DFT results

crystal & space group & case & method & density of states within about 0.2 eV of the Fermi level [states/eV per atom] & largest spin moment on one atom [μB] \\
\hline
MgTi$_2$Pd$_3$ & P4/mmm, #123 & in the unit cell of MgSc$_2$Pd$_3$ & DFT (LDA) & 1.290 & 0.000 \\